VMnRuCo (space group F-43m), (110) surface, 8.2 Å film; DFT-PBEsol (remark: doubtful); work function Φ: 4.8 eV
HfTi₂Ga₂ intermetallic (space group #127), (100) surface plane, 3.6 Å film; HISS; work function Φ: 4.1 eV
Sr4Mg3 (space group I4/mmm), (101) surface, 8.1 Å film; DFT-PBEsol; work function Φ: 2.6 eV
Ca3InO (space group P63/mmc), (11-20) surface, 13.7 Å film; HISS; work function Φ: 3.4 eV
HfTi₂O (hafnium titanium oxide) (space group #65), (100) surface plane, 6.9 Å film; DFT-HSE06; work function Φ: 4.0 eV
WZnAl₂ intermetallic (space group #119), (100) surface plane, 9.2 Å film; r2SCAN+D3(BJ); work function Φ: 4.4 eV
BaCu₂P₂ (barium copper phosphide) (space group #139), (100) surface plane, 7.9 Å film; DFT-HSE06; work function Φ: 3.9 eV
MnPdGa2 (space group P4/mmm), (110) surface, 7.9 Å film; DFT (LDA); work function Φ: 4.8 eV
Ag₄Cu₃Al intermetallic (space group #160), (11-20) surface plane, 7.0 Å film; DFT-HSE06; work function Φ: 4.1 eV
ZrPd₂Sb (zirconium palladium antimonide) (space group #194), (10-10) surface plane, 3.8 Å film; BEEF-vdW; work function Φ: 4.3 eV
RuCo₂Al intermetallic (space group #225), (110) surface plane, 4.1 Å film; DFT-HSE06 (remark: doubtful); work function Φ: 4.8 eV
BaRuCoO₅ (barium ruthenium cobalt oxide) (space group #15), (110) surface plane, 10.4 Å film; WC (remark: doubtful); work function Φ: 3.5 eV
WCo₂Ni intermetallic (space group #139), (100) surface plane, 5.4 Å film; DFT-HSE06; work function Φ: 4.6 eV
IrPt₂B₂ (iridium platinum boride) (space group #12), (100) surface plane, 12.1 Å film; DFT-PBEsol; work function Φ: 5.4 eV
LaRuPdSi₂ (lanthanum ruthenium palladium silicide) (space group #119), (100) surface plane, 10.3 Å film; DFT-PBEsol; work function Φ: 4.0 eV
ordered ScIn₀.₈Ga₀.₂ (space group #123), (110) surface plane, 9.0 Å film; r2SCAN+SOC; work function Φ: 3.8 eV
Sc3Zr (space group P4/mmm), (110) surface, 9.0 Å film; DFT-PBEsol; work function Φ: 3.1 eV
Hf2Rh6C (space group Fm-3m), (111) surface, 13.7 Å film; HSE12; work function Φ: 5.1 eV
MoPt₂ intermetallic (space group #71), (110) surface plane, 6.8 Å film; DFT-PBEsol; work function Φ: 5.2 eV
SrLa₅Au₆ intermetallic (space group #65), (010) surface plane, 7.9 Å film; r2SCAN+SOC; work function Φ: 2.8 eV
La₅PtZn₄ intermetallic (space group #123), (110) surface plane, 7.8 Å film; HSE03; work function Φ: 3.0 eV
HfTi₂V₂N₅ (hafnium titanium vanadium nitride) (space group #139), (001) surface plane, 10.6 Å film; optPBE-vdW; work function Φ: 3.4 eV
Ta₅W₂ intermetallic (space group #166), (0001) surface plane, 13.0 Å film; DFT-HSE06; work function Φ: 3.7 eV
TaSn₂ intermetallic (space group #180), (0001) surface plane, 7.4 Å film; r2SCAN+SOC; work function Φ: 4.2 eV